[r2SCAN meta-GGA] Nb2PdSn2 (space group Pbcm): density = 8.99 g/cm3, decomposition energy (negative if stable) = 46 meV per atom, energy of cohesion = 4.98 eV atom⁻¹, density of states at the Fermi energy = 0.50 per eV per atom
[DFT (PBEsol)] O8Ta3Ti (space group Immm): density = 8.72 g/cm3, decomposition energy (negative if stable) = 42 meV per atom, density of states at the Fermi energy = 0.42 per eV per atom
[DFT (PBEsol)] Li5Ba4B30 (space group P4/m): density = 3.91 g/cm3, decomposition energy (negative if stable) = 15 meV per atom, density of states at the Fermi energy = 0.07 per eV per atom
[r2SCAN meta-GGA] BeMgO2 (space group P6_3mc): density = 2.90 g/cm3, decomposition energy (negative if stable) = 270 meV per atom, energy of cohesion = 5.50 eV atom⁻¹